Simulation summary

[LDA] Y2GeSiO7 (Cm), N substituting for O (site 5 of 5), 1 in 21: net spin magnetization integrated over the cell = 1 μ_B, maximum local spin moment = 0.861 μ_B
[r2SCAN+D3(BJ)-ATM] Ga2 N3 Sc1 (P63mc), cadmium on the gallium site (site 1 of 2), 25% Cd doping: net spin magnetization integrated over the cell = 1 μ_B, maximum local spin moment = 0.712 μ_B
[TPSS] MgB2TiO6 (R-3), neutral Ti-on-Mg antisite, 40-atom cell: net spin magnetization integrated over the cell = 2 μ_B, maximum local spin moment = 0.792 μ_B
[LDA] ilmenite-type lithium metaarsenate (R-3), nitrogen on the oxygen site, site fraction 1/24: net spin magnetization integrated over the cell = 1 μ_B, maximum local spin moment = 0.817 μ_B
[LAK] Ag3 Na5 O4 (I4/mmm), neutral sodium vacancy (10-fold site), 24 atoms/cell: net spin magnetization integrated over the cell = 0.980 μ_B, maximum local spin moment = 0.241 μ_B
[GGA-PBEsol] ilmenite-type magnesium metastannate (R-3), lithium on the magnesium site, site fraction 1/8: net spin magnetization integrated over the cell = 0.996 μ_B, maximum local spin moment = 0.100 μ_B
[PBEsol+D3] LiNO3 (R-3c), neutral N vacancy, 40-atom cell: net spin magnetization integrated over the cell = 1 μ_B, maximum local spin moment = 0.375 μ_B
[r²SCAN] tin nitride (P31c), carbon on the nitrogen site (site 4 of 4), site fraction 1/16: net spin magnetization integrated over the cell = 1 μ_B, maximum local spin moment = 0.551 μ_B
[HSE06+D3(BJ)-ATM] vanadium dioxide(R), fluorine on the oxygen site, 12.5% F doping: net spin magnetization integrated over the cell = 5 μ_B, maximum local spin moment = 1.122 μ_B
[PBEsol+U] Mg1 Na1 O4 V1 (Cmcm), neutral vanadium-on-magnesium antisite, 28 atoms/cell: net spin magnetization integrated over the cell = 2.998 μ_B, maximum local spin moment = 2.476 μ_B
[GGA-PBE] O9 Pb3 Ti2 Zr1 (P4mm), neutral lead vacancy (site 3 of 3), 30 atoms/cell (remark: doubtful: the moment doesn't fit the electron count, so bands are partly filled on this k-mesh): net spin magnetization integrated over the cell = 0.744 μ_B, maximum local spin moment = 0.092 μ_B
[r²SCAN] Ca1 Na3 Se4 Y1 (P-43m), titanium on the yttrium site, site fraction 1/4: net spin magnetization integrated over the cell = 1.002 μ_B, maximum local spin moment = 0.945 μ_B
[LDA] Al1 As1 In1 P1 (R3m), neutral indium vacancy, 28 atoms/cell (remark: doubtful: the moment doesn't fit the electron count, so bands are partly filled on this k-mesh): net spin magnetization integrated over the cell = 0.778 μ_B, maximum local spin moment = 0.490 μ_B
[LDA] Ge1 Si5 (P-3m1), bismuth on the germanium site, site fraction 1/8 (remark: doubtful): net spin magnetization integrated over the cell = 0.149 μ_B, maximum local spin moment = 0.014 μ_B
[GGA-PBE] M-yttrium tantalate (C2/c), hafnium on the yttrium site, site fraction 1/4: net spin magnetization integrated over the cell = 0.999 μ_B, maximum local spin moment = 0.452 μ_B
[PW91] 2H-MoS2 (P63/mmc), neutral Mo vacancy, under +2% of biaxial strain in the (0001) plane, 24-atom cell (remark: doubtful: the moment doesn't fit the electron count, so bands are partly filled on this k-mesh): net spin magnetization integrated over the cell = 1.812 μ_B, maximum local spin moment = 0.240 μ_B